Formula; Space group; Functional; Result
C18H16O5S; P-1; HSE06; "calculated min. direct gap 3.40 eV; calculated band gap with SOC 3.28 eV"
Zn4RuTi5; #123; r²SCAN; "minimum titanium–ruthenium bond distance d_min 2.66 Å; minimum titanium–zinc bond distance d_min 2.70 Å"
Sc3BSe6; #36; r2SCAN shifted to the HSE06 gap; "index of refraction along a at a wavelength of 589 nm 3.49; n (E ∥ b, λ = 589 nm) 3.28; RI at 589 nm (along c) 3.23"
BiIn5Mg4; #47; r²SCAN; "number of electrons in occupied 5s states per In atom 1.5; band center ε_5s − E_F of occupied In states -5.17 eV; number of electrons in occupied 5p states per In atom 2.5; band center ε_5p − E_F of occupied In states -3.06 eV; number of electrons in occupied 6s states per Bi atom 1.8; band center ε_6s − E_F of occupied Bi states -10.76 eV"
Mg10Si3O18H4; #58; r2SCAN shifted to the HSE06 gap; "n_∞ 1.65; optical dielectric constant 2.71; n at 589 nm 1.66; long-wavelength Δn 0.007; optical anisotropy Δn (589 nm) 0.007; constringence 80"
IrSr3Ge3; #63; r²SCAN; "spectral reflectance R(λ) at 450 nm 41 %; spectral reflectance R(λ) at 550 nm 45 %; spectral reflectance R(λ) at 633 nm 45 %; spectral reflectance R(λ) at 650 nm 44 %"
Ni4VZr4P4; #87; r²SCAN; "unscreened free-electron (Drude) plasma energy 2.65 eV; minimum principal-axis bare plasma energy ħω_p,min 2.49 eV; lowest-energy plasmon 19.72 eV; solar absorptivity of the opaque material 48 %; T_lum (film thickness 10 nm) 30 %; bandwidth of hyperbolic dispersion 0.00 eV"
Al4Pd5Hf; #123; r²SCAN; net spin moment 0.00 Bohr magnetons per atom
RaMnBi2; I4/mmm; r2SCAN+rVV10; "radium electric field gradient (V_zz) -4.29 ×10²¹ V/m²; Ra quadrupolar asymmetry parameter η_Q 0.00; manganese electric field gradient (V_zz) 1.08 ×10²¹ V/m²; Mn quadrupolar asymmetry parameter η_Q 0.00; magnitude of C_Q(Mn) 8.60 MHz; highest Mn NQR frequency 2.58 MHz"
CuAuO2; C2/m; r²SCAN; "worst-axis ρ_0λ 89.8 ×10⁻¹⁶ Ω m²; spin polarization P of the electric current -9 %"
Pt6CrMg; #123; r²SCAN; calculated bandgap 0.00 eV
Zn2AuAgCu; #63; r²SCAN; Fermi-level density of states g(E_F) in the presence of SOC 0.25 per eV per atom
NiBiRbCl6; #149; r2SCAN+U+rVV10 shifted to the HSE06 gap; "n_∞ 1.82; optical dielectric constant 3.31; n at 589 nm 1.87; long-wavelength Δn 0.056; optical anisotropy Δn (589 nm) 0.064; constringence 25"
La2Ge2Bi; #65; r2SCAN+rVV10; bulk modulus B 64 GPa
Au2Pt3Ba; #191; r²SCAN; "imaginary part of the interband dielectric function at 3 eV 11; imaginary part of the interband dielectric function at 5 eV 5.3"
Sn4Zn3Ba2Ge; #115; r²SCAN; calculated band gap with SOC 0.00 eV
C20H14BN; #4; r2SCAN+rVV10; energy separation ΔE to the next valence band 0.04 eV
Cs3(BH4)(B12H12); P23; r2SCAN + spin-orbit coupling; "magnitude of the valence-band spin splitting 0.00 meV; spin-orbit-induced spin splitting in the conduction band 0.00 meV"
Al4Mn3YO12; #204; r2SCAN+U; "yttrium electric field gradient (V_zz) 0.00 ×10²¹ V/m²; manganese electric field gradient (V_zz) 8.72 ×10²¹ V/m²; Mn quadrupolar asymmetry parameter η_Q 0.36; magnitude of C_Q(Mn) 69.5 MHz; highest Mn NQR frequency 20.4 MHz; aluminum electric field gradient (V_zz) -0.112 ×10²¹ V/m²"
Ga2PtLi; #225; r²SCAN; "volume-normalized absorption cross section of a small nanosphere in water (400–700 nm) 23 μm²/μm³; volume-normalized absorption cross section of a small nanosphere in water (700–1350 nm) 4.8 μm²/μm³"
Zr2Ni5Ir; Pbam; r²SCAN; formation enthalpy -0.49 eV/atom
NbTa2Zr; #123; r²SCAN; "imaginary part of the interband dielectric function at 0.5 eV 82; imaginary part of the interband dielectric function at 0.75 eV 42; imaginary part of the interband dielectric function at 1 eV 26; imaginary part of the interband dielectric function at 1.25 eV 31; imaginary part of the interband dielectric function at 1.5 eV 23; imaginary part of the interband dielectric function at 2 eV 14"
SnPdTm; #189; r²SCAN; "tin electric field gradient (V_zz) 8.78 ×10²¹ V/m²; Sn quadrupolar asymmetry parameter η_Q 0.70"
YCaS2; #194; r²SCAN; "sulfur electric field gradient (V_zz) -0.68 ×10²¹ V/m²; S quadrupolar asymmetry parameter η_Q 0.00; magnitude of C_Q(S) 1.15 MHz; highest S NQR frequency 0.574 MHz"